The reaction HfCl4 → HfCl3* + Cl* on pristine Mo(110) (1.12 nm² of surface per supercell) was studied in optB88-vdW//r2SCAN+rVV10 (remark: not checked against measurements; the product is barely a minimum), where its reaction energy (from the separated reactants to the adsorbed products) equals -2.76 eV. the reaction CH2CN* → CH2* + CN* on Si-terminated TaSi2(10-12) was studied in harmonic transition-state theory on r2SCAN+rVV10//rev-vdW-DF2 (remark: the same calculation in rev-vdW-DF2 missed its lab check on barriers; the surface itself rearranges), where its log10 of the forward rate constant in s⁻¹ (200 °C) equals 10.0, its log10 of the forward rate constant in s⁻¹ (300 °C) equals 10.5, its log10 of the forward rate constant in s⁻¹ (400 °C) equals 10.9 and its log10 of the backward rate constant in s⁻¹ (300 °C, per site at unit coverages) equals 8.8. Laves phase CsBi2 (space group Fd-3m) (r2SCAN structure) was studied in r2SCAN + Boltzmann transport with a constant relaxation time (remark: this method missed its lab check on Hall coefficients for a constant mean free path; without dispersion, so weakly bound layers or chains may lie too far apart), where its ordinary weak-field Hall coefficient at 295 K (negative if electron-like) equals -0.709 ×10⁻¹⁰ m³/C. Within harmonic transition-state theory on rev-vdW-DF2, the reaction Ru(chd)(CO)3* → Ru(CO)3* + chd* on Ru(10-15) (chd: 1,3-cyclohexadiene) (remark: this method missed its lab check on barriers; it probably has a faster way to split; DFT didn't follow the whole path) is found to have a log10 of the forward rate constant in s⁻¹ (200 °C) of 5.8, a log10 of the forward rate constant in s⁻¹ (300 °C) of 7.2, a log10 of the forward rate constant in s⁻¹ (400 °C) of 8.1, a log10 of the backward rate constant in s⁻¹ (300 °C, per site at unit coverages) of -10.1 and a log10 of the reaction probability per collision from the gas (300 °C) of 0.0. Within DFT-r2SCAN, polar orthorhombic (Pca21) HfO2 with Al on 3.12% of the cation sites and F on 1.56% of the anion sites (stress-free, one quasi-random Hf31AlO63F cell) (remark: not checked against measurements) is found to have a mean optical permittivity of 4.63. An O atom (bonded to 2 Ga and 2 Zn; 3.34 Å from the defect) at an O vacancy (charge +2; the missing O was bonded to 2 Ga and 1 Zn; nearest metals Ga at 1.8 Å, Ga at 2.0 Å, Zn at 2.3 Å, Zn at 3.0 Å and Zn at 3.7 Å) in low-density a-InGaZnO4 model with ρ = 5.24 g·cm⁻³ was studied in LAK on r2SCAN geometries (remark: such values missed their lab check; a learned potential made the glass; includes a lasting rearrangement of the glass), where its quadrupole coupling C_Q of ¹⁷O equals 3.59 MHz. the dissociation of TeF3 into TeF2 and F in the gas phase was studied in PBE0-D3(BJ)//ωB97X-D3(BJ) (remark: not checked against measurements), where its bond dissociation energy at 0 K equals 3.26 eV. Within RPBE//rev-vdW-DF2, Al(C2H5)(CH3O)(ads) → Al(CH3O)(ads) + C2H5(ads) on Al3Ta(110) with Al termination (remark: this method puts whole depositions too far uphill) is found to have a reaction energy (each species adsorbed separately) of 0.86 eV. Within RPBE-D3//r2SCAN+rVV10, N2O adsorbed on clean Ge(100)-(2×2), primitive cell, buckled dimers (associative (non-dissociative) adsorption at 0.78 nm⁻²) (remark: the same calculation in r2SCAN+rVV10 missed its lab check; at best metastable, as a reacted form is lower in r2SCAN+rVV10) is found to have an adsorption energy (negative if bound) of -0.21 eV. Within rev-vdW-DF2, an adlayer of Cp on Si-terminated TiSi(210) (axes b < c < a) (slab area 1.95 × 10⁻¹⁴ cm² per cell) (remark: a forced packing, past saturation) is found to have a work function (4.6 per nm²) of 4.44 eV and a mean Bader charge per adsorbate (4.6 per nm²) of -0.55 e. Within LAK on r2SCAN geometries, a Zn atom (bonded to 4 O at 1.94 to 2.07 Å) in amorphous indium-zinc oxide (2:1 In:Zn) (defect-free, melt-quenched sample 2) (remark: such values missed their lab check; a learned potential made the glass) is found to have a quadrupole coupling C_Q of ⁶⁷Zn of 17.6 MHz. SiH3Cl adsorbed on clean silicon (100) surface with p(2×2) ordering of buckled dimers (1.18 nm² of surface per supercell) was studied in transition-state theory on optB88-vdW//r2SCAN+rVV10 (remark: not checked against measurements), where its Arrhenius activation energy of molecular desorption (250 °C) equals 0.44 eV, its log10 of the rate constant of molecular desorption in s⁻¹ (150 °C) equals 10.1, its log10 of the rate constant of molecular desorption in s⁻¹ (250 °C) equals 11.1, its log10 of the rate constant of molecular desorption in s⁻¹ (350 °C) equals 11.7 and its log10 of the rate constant of molecular desorption in s⁻¹ (450 °C) equals 12.2. a near-interface V_O at Si(001)/SiO2, interface model 2 (1.4 Å into the Si from interface 1, total charge 0, reaction: Si-Si + HF → Si-F + H-Si) was studied in r2SCAN + transition-state theory with a kT/h prefactor (remark: one path at one site in one model; may include a change elsewhere in the stack; not checked against measurements), where its log10 of the zero-point-corrected forward rate per second (at 125 °C) equals -3.6, its log10 of the zero-point-corrected forward rate per second (at 400 °C) equals 3.4, its log10 of the zero-point-corrected reverse rate per second (at 125 °C) equals -10.2 and its log10 of the zero-point-corrected reverse rate per second (at 400 °C) equals -0.5. Within DFT-r2SCAN, the 180° DW on (10-10) in wurtzite-type GaP (zigzag-oriented inversion boundary, IDB* structure) (remark: not checked against measurements) is found to have a wall energy of 247.7 mJ/m², a barrier for the whole wall to move one step of 526.1 mJ/m² and a change in polarization across the wall of 188.0 μC/cm². Within r2SCAN on r2SCAN+rVV10 geometries, a slab model of the monoclinic ZrO2 (111) surface (P21/c, free-standing, 5 cation layers) (3 H2O adsorbed on each surface per 49 Å² cell) (remark: not checked against measurements; sensitive to the arrangement of H) is found to have a magnitude of the difference between its faces' vacuum levels of 0.00 eV. Within RPBE on r2SCAN+rVV10 geometries, single Nb atom on freestanding pristine monolayer SnS2 in the 1T phase (remark: not checked against measurements; may not be converged; assumes that the spin changes freely) is found to have a barrier to pass through the sheet from its deepest site of 3.69 eV.